Calculated properties

Within PBEsol, Ge diffusion in bulk Rh (remark: the same calculation in r2SCAN missed its lab check) is found to have an energy of Ge in the substitutional position above its ground-state configuration there of 0.00 eV and an energy difference between the substitutional Ge–vacancy pair on Rh sites and the most stable state of Ge there of 1.82 eV.

Within PBEsol, boundary diffusion of Ge in fcc Ir along the Σ11 (113)[1-10] symmetric tilt boundary (remark: the same calculation in r2SCAN missed its lab check) is found to have an energy of Ge in the substitutional position above its ground-state configuration there of 0.00 eV and an energy difference between the substitutional Ge–vacancy pair on Ir sites and the most stable state of Ge there of 1.25 eV.